First-principles data

r2SCAN meta-GGA predicts that Sr₃Au₂Ga₄ (C2/m) has a number of electrons in occupied 5d states per Au atom of 9.7, a centroid of the occupied Au 5d PDOS (EF = 0) of -4.80 eV, a number of electrons in occupied 4s states per Ga atom of 1.4, a centroid of the occupied Ga 4s PDOS (EF = 0) of -6.27 eV, a number of electrons in occupied 4p states per Ga atom of 2.6 and a centroid of the occupied Ga 4p PDOS (EF = 0) of -2.16 eV.